DFT results

ordered YSc$_{0.5}$In$_{0.5}$N$_2$ [Cm] (-2.25% uniaxial deformation along [100], cell otherwise fixed) was studied in PBE, where its electron effective mass m* equals 0.37 mₑ.
Within r2SCAN, Cs2ClBr [P4/mmm] (-3% biaxial strain in the (001) plane) is found to have an electron effective mass m* of 0.48 mₑ.